| crystal | symmetry | system | functional | remark | result | expt. |
|---|---|---|---|---|---|---|
| Zn4Li5 | P-3m1, No. 164 | - | DFT (r2SCAN) | - | energy of formation -0.18 eV/atom | - |
| GaSnAgF6 | P312, No. 149 | - | DFT (r2SCAN) | - | volume 15.1 Å³/atom | - |
| PdGeTe | F-43m, No. 216 | - | DFT (PBEsol) | - | volume 21.4 Å³/atom | - |
| Cr2LaGe2C | P4/mmm, No. 123 | - | DFT-LDA | - | calculated band gap 0.00 eV | - |
| LaSrSbS | R3m, No. 160 | - | HISS+SOC | - | calculated band gap 0.56 eV | - |
| TiHfP | P-62m, No. 189 | - | hybrid DFT (HSE06) | - | energy of formation -1.21 eV/atom | - |
| Ba4Cu2AsP | P2/m | - | DFT (r2SCAN) | - | energy of formation -0.61 eV/atom | - |
| K2TeBr4I2 | I4/m, No. 87 | - | DFT (r2SCAN) | - | mean electron mass 0.63 m_e | - |
| cinnabar-type HgO | - | uniaxial strain ε = +1.6% along [0001] | HSE06+D3 | doubtful: two programs disagree under rVV10 | calculated band gap 2.70 eV | unstrained HgO (Pnma): band gap 2.19 eV (photoconductivity) |
| In2CdSiAs4 | I-42m, No. 121 | - | DFT (PBEsol) | - | shear modulus (Hill average) 29.02 GPa; Young's modulus (Hill average) 75.13 GPa; elastic constant C11 88.78 GPa; elastic constant C12 46.66 GPa; elastic constant C13 48.86 GPa; elastic constant C33 81.63 GPa | - |
| Pb2HfGeO8 | Cmmm, No. 65 | - | DFT (r2SCAN) | - | energy of formation -1.80 eV/atom | - |
| NiZn | R-3m, No. 166 | - | DFT (r2SCAN) | - | calculated band gap 0.00 eV | - |
| CdSr2B2O6 | C2/m, No. 12 | - | DFT (PBEsol) | - | volume 12.2 Å³/atom | - |
| IrTiAs | P-62m, No. 189 | - | PET-OMat-S (machine-learned potential) | - | shear modulus (Hill average) 59.33 GPa; Young's modulus (Hill average) 160.8 GPa; elastic constant C11 289.4 GPa; elastic constant C12 159.0 GPa; elastic constant C13 134.2 GPa; elastic constant C33 240.4 GPa | - |
| Ag3As11 | Cm, No. 8 | - | hybrid DFT (HSE06) | - | lattice constant a 14.20 Å; lattice constant b 8.165 Å; lattice constant c 7.057 Å; density 5.391 g/cm³; mean distance to the nearest neighbour 2.469 Å; β of the conventional cell 120.2 ° | - |
| AlInS3 | R3m, No. 160 | - | rev-vdW-DF2 | - | lowest optical phonon at the zone centre (negative if imaginary) 50.90 cm⁻¹ | - |